DFT results

Hf6Nb2MoIn3 intermetallic (Cmmm, orthorhombic)
functional: r2SCAN
calculated band gap: 0.00 eV

RhPdZnAl intermetallic (P4mm, tetragonal)
functional: HISS
calculated band gap: 0.00 eV

NbV3Ni2 intermetallic (Fmm2, orthorhombic), on the lattice of Ta3NbNi2
functional: HSE06
calculated band gap: 0.00 eV

Sn4S2Se5Te (P3m1)
functional: LDA
calculated band gap: 0.00 eV

NbTeS (P2/m)
functional: rVV10
calculated band gap: 0.00 eV

MnIr2Ga intermetallic (P4/mmm, tetragonal)
functional: HSE06
calculated band gap: 0.00 eV

tantalum monosulfide (TaS) (I41md, tetragonal)
functional: HSE03
calculated band gap: 0.00 eV

MgPb3Se3Te (R3m, rhombohedral)
functional: LDA
calculated band gap: 0.91 eV

platinum antimonide Pt3Sb (P63/mmc, hexagonal), on the lattice of Rh3Sb
functional: WC
calculated band gap: 0.00 eV

GeSc2Se (R-3m, rhombohedral), +1.12% shear strain between [0001] and [1-100]
functional: HISS
calculated band gap: 0.00 eV

LaIn2Al2 intermetallic (I4/mmm, tetragonal)
functional: HSE06
calculated band gap: 0.00 eV

Sn2CdS2Se (P3m1), on the lattice of Pb2CdS2Se
functional: HSE12
calculated band gap: 0.90 eV

BrLaO4Sb2 (P4/mmm, tetragonal)
functional: r2SCAN
calculated band gap: 0.90 eV

HfTe2 (P63mc), +2% biaxial strain in the (0001) plane, other dimensions held
functional: HSE06
calculated band gap: 0.34 eV

ScGaAl2N4 (Pmm2), +4.5% biaxial strain in the (001) plane
functional: HSE06
calculated band gap: 3.72 eV

titanium gallium carbide Ti6Ga2C (P4/mmm, tetragonal), +2% uniaxial strain along [001]
functional: LDA (VWN)
calculated band gap: 0.00 eV

Ba2AgCu intermetallic (R3m, rhombohedral), -3% biaxial strain in the (11-20) plane
functional: HSE06
calculated band gap: 0.00 eV

indium lead antimonide InPbSb2 (R-3m, rhombohedral)
functional: HSE06
calculated band gap: 0.00 eV

ordered SnSe0.5S0.5 (Cm, monoclinic)
functional: HSE06
calculated band gap: 1.14 eV

GeSi7 (Pmm2), +3% uniaxial strain along [001], other dimensions held
functional: GAM
calculated band gap: 0.72 eV

selenium(IV) oxide (SeO2) (Pmc21, orthorhombic), +1% uniaxial strain along [010]
functional: TASK
calculated band gap: 4.68 eV

Cd5SSe4 (I4/mmm)
functional: HSE06
calculated band gap: 0.42 eV

ordered Zr0.5Ti0.5Ir3 (P4/mmm, tetragonal)
functional: LDA
calculated band gap: 0.00 eV

MoSi2-type AlCr2, +1.6% biaxial strain in the (110) plane, other dimensions held
functional: HSE06
calculated band gap: 0.00 eV

Cu4Hg2SiGeS8 (Pm), +0.5% uniaxial strain along [100]
functional: HSE06
calculated band gap: 1.46 eV

CTiV (P3m1, trigonal), 3 + 3 superlattice
functional: LDA
calculated band gap: 0.00 eV

Ti2SiPTe2 (P-4m2)
functional: HSE06+D3(BJ)
calculated band gap: 0.00 eV

BaInGa3 intermetallic (I-4m2, tetragonal), +1% biaxial strain in the (001) plane
functional: HSE06
calculated band gap: 0.00 eV

Cd3S3TeZn (Pm, monoclinic), +1% biaxial strain in the (010) plane
functional: PBEsol
calculated band gap: 0.62 eV

lithium niobite (LiNbO2), -3% uniaxial strain along [11-20], other dimensions held
functional: GW (G0W0@HSE06)
calculated band gap: 2.61 eV

As3Ge2HgMgP (P1, triclinic)
functional: LDA
remark: doubtful: the gap is so narrow that the bands may be crossed or inverted
calculated band gap: 0.12 eV

Ti4PdAu (Cmmm)
functional: HSE06
calculated band gap: 0.00 eV